compound & symmetry & method & remark & result \\
\hline
CdSc2S4 thiospinel & - & r2SCAN & - & lattice thermal conductivity along the most conductive direction at 300 K (BTE, r2SCAN) 6.78 W/m·K \\
FeCo3Ge & Cmcm & r2SCAN+DMFT at 600 K with a fixed double counting & - & light transmittance τ_v (metal film, thickness 10 nm, DMFT) 25 %; energy gap of the paramagnetic phase in the DMFT optical-response calculation 0.0 eV; ∫σ_DMFT(ω)dω/∫σ_band(ω)dω for ħω below 0.5 eV 61 %; α_DMFT(λ = 5000 nm) 25.8 per μm; DMFT reflectance at 5000 nm 82 %; α_sol (flat surface, DMFT) 39 % \\
Cs2Te2 & Pbam & G0W0 with spin-orbit coupling & - & theoretical electronic band gap 2.49 eV \\
Ag2ZnGeTe4 & I-4 & HSE06 & - & theoretical electronic band gap 0.90 eV \\
Na2MgGeTe4 & I-4 & r2SCAN+rVV10 & - & volume per atom 33.8 Å³ per atom \\
In3Te2 & R-3m & r2SCAN & - & mass per unit volume 6.44 g/cm^3; formation energy ΔE_cp relative to the most competing phases 39 meV atom⁻¹; atomisation energy per atom 2.69 eV atom⁻¹; DOS at the Fermi level 0.34 per eV per atom \\
TiNb4Mo3(11-20) surface & R-3m & PBEsol & - & E_surf 2.62 J m⁻² \\
ZrMoP & P4/nmm & anisotropic Eliashberg theory in PBEsol & - & superconducting transition temperature from anisotropic Eliashberg theory 2.8 K \\
CaLa2CoO6 & R-3 & HSE06 & without scattering by spins & HSE06 lattice thermal conductivity in the a direction at 300 K from the phonon BTE 2.25 W/m·K; b-axis lattice thermal conductivity at 300 K (HSE06, phonon BTE) 2.19 W/m·K; c-axis lattice thermal conductivity at 300 K from the Boltzmann transport equation with HSE06 2.22 W/m·K; mean phonon thermal conductivity κ_ph at 300 K for isotopically pure material (Boltzmann transport, HSE06) 2.27 W/m·K; largest principal value of the lattice thermal conductivity tensor at 300 K (HSE06, phonon BTE) 2.38 W/m·K \\
Nb2NiSi2 & P4/mbm & r2SCAN & - & enthalpy of formation -0.56 eV atom⁻¹ \\
perovskite CaRhO3 & - & r2SCAN & - & ratio of the two largest principal plasma energies (smaller/larger) 0.97; solar-weighted absorptance of a planar surface 64 %; daylight transmittance at a film thickness of 10 nm 31 %; LSPR quality factor −ε′/ε″ (λ = 633 nm) 0.00; reflectance at 633 nm 41 %; polarised reflectance contrast ΔR at 633 nm 4 points \\
C36 Laves phase MgNi2(10-10) surface & - & r2SCAN+rVV10 & - & E_surf 2.05 J m⁻² \\
La3ScSe6 & R-3 & DD-RSH-CAM with spin-orbit coupling & - & theoretical electronic band gap 3.29 eV \\
CdInSbSe & R3m & r2SCAN+rVV10 & - & a-axis lattice thermal conductivity at 300 K (r2SCAN, phonon BTE) 5.96 W/m·K; b-axis lattice thermal conductivity at 300 K from the Boltzmann transport equation with r2SCAN 5.96 W/m·K; phonon thermal conductivity along the c axis at 300 K from r2SCAN Boltzmann transport calculations 5.64 W/m·K; r2SCAN BTE mean free path Λ_50 at 50% thermal conductivity accumulation at 300 K 109.8 nm; mean κ_lat at 300 K with no phonon–isotope scattering (r2SCAN phonon BTE) 5.91 W/m·K; r2SCAN BTE 4ph share of heat-carrying phonon scattering at T = 300 K 25.0 % \\
BiCu3S4 & Pmn2_1 & r2SCAN & - & mass per unit volume 5.44 g/cm^3; formation energy ΔE_cp relative to the most competing phases 39 meV atom⁻¹; atomisation energy per atom 3.51 eV atom⁻¹; DOS at the Fermi level 0.78 per eV per atom \\
Sr6BiAl(BO3)6 & R-3 & r2SCAN & - & mass per unit volume 4.68 g/cm^3; formation energy ΔE_cp relative to the most competing phases -11 meV atom⁻¹; atomisation energy per atom 6.21 eV atom⁻¹ \\